NaV2O4 [Pnma] | r2SCAN+U | magnetic moment: 0.43 μ_B/atom
GaTiCo2 [I4/mmm] | r²SCAN | magnetic moment: 0.00 μ_B/atom [experiment: GaTiCo2 (L2_1, Fm-3m): saturation moment per atom 0.188 μB]
FeMn2O3 [Ibam] | HSE06 | calculated smallest direct band-gap energy Eg,dir: 2.30 eV
IrMnB [P-62m] | r²SCAN | magnetic moment: 0.00 μ_B/atom
Ca2TiVN4 [R-3m] | r²SCAN | density: 4.36 g/cc | E_compound − E_competing phases: 148 meV atom⁻¹ | energy of cohesion: 5.48 eV per atom | N(EF): 0.09 per eV per atom
InAlO [P3] | r²SCAN | formation energy per atom: -1.75 eV per atom
Pb2Cd4HfO8 [I4/mmm] | HSE06 with spin-orbit coupling | Eg (HSE06+SOC): 0.00 eV | E_inv (HSE06, negative for inverted bands): -0.38 eV
Cr4Sb2P3 [C2/m] | r2SCAN+rVV10 | V/N: 17.7 Å³/atom
Ge2V3S6 [R-3] | r²SCAN | density: 3.95 g/cc | E_compound − E_competing phases: 53 meV atom⁻¹ | energy of cohesion: 4.48 eV per atom
Be2Ni [P4/mmm] | r²SCAN | V/N: 8.4 Å³/atom
Li3Fe2(PO4)3 [P21/c] | r2SCAN+U | magnetic moment: 0.00 μ_B/atom
ZrWO4 [Cmcm] | r²SCAN | magnetic moment: 0.00 μ_B/atom
spinel Cr2ZnS4 | r²SCAN | shear modulus G: 47 GPa | Young modulus: 121 GPa
Nb2Sr3As4 [C2/m] | r²SCAN | formation energy per atom: -0.89 eV per atom
Rh2ZnSiS6 [P-31c] | r2SCAN+rVV10 | density: 4.73 g/cc | E_compound − E_competing phases: 77 meV atom⁻¹ | energy of cohesion: 4.33 eV per atom
VScGe [P4/nmm] | r²SCAN | density: 5.48 g/cc | E_compound − E_competing phases: 13 meV atom⁻¹ | energy of cohesion: 4.88 eV per atom | N(EF): 0.48 per eV per atom
WHfBaO6 [Pnnm] | r²SCAN | V/N: 14.1 Å³/atom
PbMn4As2 [R-3m] | r²SCAN | shear modulus G: 19 GPa | Young modulus: 51 GPa
VO [Cmcm] | r2SCAN+U | compression modulus: 183 GPa
InSc3Se6 [I4_1/amd] | r2SCAN+rVV10 | formation energy per atom: -1.63 eV per atom
AlHfMg [Cmcm] | r²SCAN | formation energy per atom: -0.16 eV per atom
ordered Mg0.2Zn0.8Te0.8Se0.2 [R3m] | HSE06+D3 | magnetic moment: 0.00 μ_B/atom
Ta2FeTe6 [C2/m] | r2SCAN+rVV10 | maximum local magnetic moment: 1.85 μ_B | μ0M: 0.00 T | magnitude of the spin polarisation P at the Fermi energy: 0.00 % | magnetic energy difference ΔE = E_other − EFM (lowest-energy other order): -9 meV per magnetic atom
BeY2Si2 [Pmm2] | r²SCAN | magnetic moment: 0.04 μ_B/atom